Calculated properties

Ta₂CrIr [P4/mmm], (001) biaxial strain, ε = -2.4% by HSE06 (remark: without LO-TO splitting) => highest phonon wavenumber at q = 0 (without LO–TO splitting) 299 1/cm
NbSiAs [P4/nmm], at the lattice parameters of NbSiSb by PET-MAD-S 1.6 (machine-learned potential) (remark: without LO-TO splitting) => highest phonon wavenumber at q = 0 (without LO–TO splitting) 309 1/cm
delta′-dititanium nitride [I4₁/amd], (001) biaxial strain, ε = +1% by PET-OMat-S (machine-learned potential) (remark: without LO-TO splitting) => highest phonon wavenumber at q = 0 (without LO–TO splitting) 612 1/cm
FeB-type titanium monosilicide, (100) biaxial strain, ε = +0.8% by PET-MAD-S 1.6 (machine-learned potential) (remark: without LO-TO splitting) => highest phonon wavenumber at q = 0 (without LO–TO splitting) 438 1/cm
CaMgGa₃ [I4̄m2] by PBEsol (remark: without LO-TO splitting) => highest phonon wavenumber at q = 0 (without LO–TO splitting) 263 1/cm
AuNO₂F₆ [P2/m] by r2SCAN+D3(BJ) (remark: without LO-TO splitting) => highest phonon wavenumber at q = 0 (without LO–TO splitting) 2444 1/cm
HfAg2Au [I4/mmm] by MACE-MPA-0 (machine-learned potential) (remark: without LO-TO splitting) => highest phonon wavenumber at q = 0 (without LO–TO splitting) 149 1/cm
NbCr₂C₂ [R3̄m], uniaxially strained by +1.5% along [11̄00] by SevenNet-l3i5 (machine-learned potential) (remark: without LO-TO splitting) => highest phonon wavenumber at q = 0 (without LO–TO splitting) 689 1/cm
ordered Ta₀.₅Nb₁.₅Ni [Amm2] by r2SCAN (remark: without LO-TO splitting) => highest phonon wavenumber at q = 0 (without LO–TO splitting) 255 1/cm
RbScO2 [P63/mmc] by CAM-B3LYP (remark: without LO-TO splitting) => highest phonon wavenumber at q = 0 (without LO–TO splitting) 624 1/cm
InGaO3 [Cmc21], +1.5% uniaxial strain along [100], other dimensions held by rVV10 (remark: without LO-TO splitting) => highest phonon wavenumber at q = 0 (without LO–TO splitting) 658 1/cm
K4ZnSb2 [R-3m] by HSE06 (remark: without LO-TO splitting) => highest phonon wavenumber at q = 0 (without LO–TO splitting) 278 1/cm
Hf2WPt [Fm-3m] by PBEsol (remark: without LO-TO splitting) => highest phonon wavenumber at q = 0 (without LO–TO splitting) 160 1/cm
NiSn₄ [I4/mmm], (001) biaxial strain, ε = +1.2% by r2SCAN (remark: without LO-TO splitting) => highest phonon wavenumber at q = 0 (without LO–TO splitting) 163 1/cm
ordered CuTe₀.₅S₀.₅ [Cmc2₁] by PET-OMAD-S (machine-learned potential) (remark: without LO-TO splitting) => highest phonon wavenumber at q = 0 (without LO–TO splitting) 350 1/cm
TiPtHg [P4/nmm], +2.4% shear strain between [100] and [001] by PBEsol (remark: without LO-TO splitting) => highest phonon wavenumber at q = 0 (without LO–TO splitting) 264 1/cm